DFT results

At the DFT (r2SCAN) level, triiron phosphide (I-4) shows a volume per atom of 11 A^3/atom.

At the DFT (r2SCAN) level, Sn3Ca (Pm-3m) shows a mass per unit volume of 6.18 g/cc, an energy above the lowest-energy combination of other phases of 53 meV/atom, a cohesive energy per atom of 3.32 eV/atom and a total density of states (TDOS) at EF of 0.24 per eV per atom. As measured, Sn3Ca (Pm-3m) has a density of 6.01 g/cm³ (273 K).

According to DFT (r2SCAN), ZnCu2GeTeSe3 (Cm) has a magnetic moment per atom of 0.0 μB per atom.

At the hybrid DFT (HSE06) level, wurtz-stannite SnCdAg2S4 shows a computed Eg^dir of 1.40 eV.

According to DFT (r2SCAN), WC-type hafnium monosulfide has a Fermi velocity (RMS average) of 3.44 10⁵ m/s, a plasma frequency along the a axis of 0.93 eV, a plasma frequency along the b axis of 0.93 eV and a plasma energy along the c direction of 1.19 eV.

At the DFT (r2SCAN) level, the (110) surface of Y3SnC (Pm-3m) shows a surface energy σ of 1.3 J m-2.

According to r2SCAN+rVV10, the BiHgLi2(114) surface (I4/mmm) has a WF of 3.8 eV.

At the r2SCAN+DMFT at 600 K with a fixed double counting level, inverse Heusler GaCoFe2 shows a relative change in resistivity for a tenfold reduction in the assumed scattering rate of 0.00 %, a S²σ (paramagnetic, DMFT, T = 600 K) of 0.7 μW/(cm K²) and a κel (DMFT, PM phase, T = 600 K) of 7.7 W/mK.

At the DFT (r2SCAN) level, the Ir3VHf2(11-23) surface (R-3m) shows a WF of 4.3 eV.

At the PBEsol, from the optical spectrum level, MoTi4Te4 (I4/m) (wavelength: 633, thickness: 10) shows an intraband plasma frequency of 2.21 eV.

At the DFT (r2SCAN) level, the CrSr3S5(10-10) surface (P6_3/mcm) shows a WF of 2.3 eV.

According to hybrid DFT (HSE06), Ca4ZnO5 (I4) has a formation energy per atom of -2.6 eV/atom.